First-principles data

orthorhombic TbIrSi2 (Immm, #71), uniaxial [100] strain of -3%; PET-OMat-S (machine-learned potential); E_strain: 8.538 meV/atom; uniaxial tensile stress (negative in compression): -4.895 GPa
LiRh3 (Imm2), +1.6% biaxial strain in the (100) plane, other dimensions held; GGA-PBE (remark: doubtful); E_strain: 8.340 meV/atom
In2GaSe2S, sheet, +0.75% uniaxial strain along a shortest lattice vector; GGA-PBEsol; E_strain: 0.282 meV/atom; 2D uniaxial stress σ (positive in tension): 0.420 N/m
tetragonal ordered Sn0.5Ge0.5O2 (I41md, #109), +1.5% equibiaxial strain in (001); PET-MAD-S 1.6 (machine-learned potential); E_strain: 4.780 meV/atom; direction-averaged in-plane stress σip (positive for tension): 4.606 GPa
RuCo2NiSi8 (C2/m), -1% biaxial strain in the (010) plane; revPBE; E_strain: 1.740 meV/atom; direction-averaged in-plane stress σip (positive for tension): -2.336 GPa
CdHgSe2 (P-4m2), -4.5% biaxial strain in the (001) plane; DFT-LDA; E_strain: 14.97 meV/atom; direction-averaged in-plane stress σip (positive for tension): -1.960 GPa
orthorhombic InAuAl2P4 (Pmm2, #25), uniaxial [010] strain of -2.4%; GFN1-xTB (tight binding); E_strain: 2.017 meV/atom; uniaxial tensile stress (negative in compression): -1.254 GPa
rhombohedral Cs2ZnSeSO6 (R-3m, #166), -0.5% equibiaxial strain in (0001); GGA-PBEsol; E_strain: 0.428 meV/atom; direction-averaged in-plane stress σip (positive for tension): -0.701 GPa
rhombohedral Li2TaNbO6 (R-3, #148), uniaxial [1-100] strain of +2%; PW91; E_strain: 2.832 meV/atom; uniaxial tensile stress (negative in compression): 4.115 GPa
trigonal InGa5As6 (P3m1, #156), -3% strain along [0001], no Poisson relaxation; r²SCAN; E_strain: 11.03 meV/atom; uniaxial tensile stress (negative in compression): -5.100 GPa
VCr3B3C (Amm2), +1.6% biaxial strain in the (001) plane, other dimensions held; GGA-PBEsol (remark: doubtful); E_strain: 8.928 meV/atom
Na3OI (Pm-3m), +2.4% biaxial strain in the (001) plane, other dimensions held; SevenNet-0 (machine-learned potential); E_strain: 5.730 meV/atom; direction-averaged in-plane stress σip (positive for tension): 1.684 GPa
3C-SiC (F-43m), +1% biaxial strain in the (001) plane; SCAN; E_strain: 3.044 meV/atom; direction-averaged in-plane stress σip (positive for tension): 4.458 GPa
tetragonal Sc6CdB2Sb (P4/mmm, #123), uniaxial [001] strain of +2.4%; PET-OMAD-S (machine-learned potential); E_strain: 5.493 meV/atom; uniaxial tensile stress (negative in compression): 3.744 GPa
trigonal TaNbC (P-3m1, #164), +1.5% biaxial strain in (11-20), no Poisson relaxation; GGA-PBE; E_strain: 10.89 meV/atom; direction-averaged in-plane stress σip (positive for tension): 7.903 GPa
rhombohedral Hf3Si3N8 (R3, #146), uniaxial [1-100] strain of +0.5%; GGA-PBEsol; E_strain: 0.136 meV/atom; uniaxial tensile stress (negative in compression): 0.867 GPa
GeBiSbTe4, 2D sheet, uniaxial strain of +2% in the sheet plane, transverse to the shortest primitive vector; GGA-PBE; E_strain: 2.048 meV/atom; 2D uniaxial stress σ (positive in tension): 1.521 N/m
trigonal HfZrTiN3 (P3m1, #156), uniaxial [0001] strain of -1%; SevenNet-l3i5 (machine-learned potential); E_strain: 0.996 meV/atom; uniaxial tensile stress (negative in compression): -2.833 GPa
tetragonal Ca2Au2Pb (P4/mbm, #127), uniaxial [110] strain of +2%; GGA-PBE (remark: doubtful); E_strain: 2.223 meV/atom
CaBi2SnO6 (R-3), -1.5% biaxial strain in the (0001) plane; AM05; E_strain: 4.960 meV/atom; direction-averaged in-plane stress σip (positive for tension): -3.358 GPa
WTaTe4, 2D sheet, under an in-plane biaxial strain of -0.75%; GGA-PBE (remark: doubtful); E_strain: 1.710 meV/atom
monoclinic Hf2Sn2Se3S5 (Cm, #8), +4.5% shear, axes [010] and [100]; optB88-vdW; E_strain: 4.118 meV/atom; stress in shear: 1.155 GPa
orthorhombic W2CoPtP2 (Pmn21, #31), -1.5% equibiaxial strain in (001); PET-MAD-S 1.6 (machine-learned potential); E_strain: 6.662 meV/atom; direction-averaged in-plane stress σip (positive for tension): -5.349 GPa
tetragonal Hf2GeSiO8 (I-4, #82), +2% biaxial strain in (100), no Poisson relaxation; GGA-PBE (remark: doubtful); E_strain: 11.86 meV/atom
orthorhombic HfGe2NbO8 (C222, #21), uniaxial [010] strain of -1.2%; PET-OMat-S (machine-learned potential); E_strain: 0.847 meV/atom; uniaxial tensile stress (negative in compression): -1.790 GPa
monoclinic KNaPt4Se3S3 (Cm, #8), -1.6% equibiaxial strain in (001); PET-OMAD-S+D3(BJ) (machine-learned potential); E_strain: 3.059 meV/atom; direction-averaged in-plane stress σip (positive for tension): -1.468 GPa
rhombohedral Zn2Sc3AlO8 (R-3m, #166), -1% equibiaxial strain in (0001); rigid-ion Morse (force field); E_strain: 2.384 meV/atom; direction-averaged in-plane stress σip (positive for tension): -3.443 GPa
rhombohedral Ag3Cu3Al2 (R-3m, #166), -2.4% equibiaxial strain in (0001); EAM (force field); E_strain: 8.693 meV/atom; direction-averaged in-plane stress σip (positive for tension): -3.895 GPa
Pb3CdSn2Te6 (Amm2), -1% biaxial strain in the (100) plane; MACE-MPA-0 (machine-learned potential); E_strain: 2.022 meV/atom; direction-averaged in-plane stress σip (positive for tension): -0.995 GPa
1T-HfS2 (P-3m1), +2% uniaxial strain along [1-100]; r²SCAN+D3(BJ)-ATM; E_strain: 3.947 meV/atom; uniaxial tensile stress (negative in compression): 2.791 GPa
tetragonal strontium lanthanum gallate (I4mm, #107), -1.5% biaxial strain in (100), no Poisson relaxation; PET-MAD-S 1.6 (machine-learned potential); E_strain: 6.725 meV/atom; direction-averaged in-plane stress σip (positive for tension): -5.643 GPa
willemite-II silicon nitride, -1.5% equibiaxial strain in (111); GFN1-xTB (tight binding); E_strain: 6.448 meV/atom; direction-averaged in-plane stress σip (positive for tension): -6.708 GPa